Computed values

## cubic boron arsenide [F-43m, #216], missing B atom
HSE06 results
remark: at or just beyond a band edge in HSE06
trap level Et − Ev (0/+1): -0.03 eV
trap depth Ec − Et (0/+1): 1.86 eV

## hexagonal CaPd2Al3(11-20) slab [P6/mmm, #191], terminated by a half-occupied layer of Al over Ca3Pd2Al
r2SCAN results
workfunction: 3.75 eV

## SrRuO3 [I4/mcm], dilute Pt solute
r2SCAN results
remark: it replaces Ru; with a chemical potential of -1.12 eV for the replaced atom
E_sol relative to the pure solute element: 1.05 eV

## cesium bromide, vacancy-mediated Cs self-diffusion, CsCl-type, q=-1
HSE06 results
remark: not checked against measurements
single-hop diffusion barrier at the shortest hop distance of 4.33 Å: 0.33 eV

## tetragonal AgMgAsO4 [I-4, #82], Mg antisite on the As site, host decomposition products as atomic reservoirs
r2SCAN with HSE06 band edges results
remark: further charges may be stable
E_f(q = 0, EF = E_VBM): 6.21 eV
E_f(q = -1, EF = E_VBM): 7.98 eV
E_f(q = -2, EF = E_VBM): 10.96 eV
E_f(q = -3, EF = E_VBM): 15.17 eV

## hexagonal tungsten diselenide(0001) slab [P63mc, #186], terminated by Se over W, Se and Se, from the bulk band edges
HSE06 results
ionization energy: 5.29 eV
measured: WSe2 (P63/mmc): ionisation energy 5.3 eV ((0001) face, photoemission)

## trigonal MgZnSe2 [P3m1, #156], missing Mg atom
r2SCAN+rVV10 with HSE06 band edges results
trap level Et − Ev (-2/-1): 1.56 eV
trap depth Ec − Et (-2/-1): 1.22 eV

## Rb2ThF6 [P-62m], La on Th's site
r2SCAN with HSE06 band edges results
E_ZPL (electron capture, initial charge 0): 7.30 eV
Franck-Condon shift dFC for capture of an electron by a center of charge 0: 1.97 eV
mean energy of the phonons coupled to electron capture by a center of charge 0: 31 meV
lower-bound estimate of the Huang–Rhys parameter S for electron trapping in charge state 0: 63.4
classical NMP barrier (e⁻ capture, initial charge state 0): 3.61 eV
vertical emission energy for radiative electron capture by the 0 state: 5.33 eV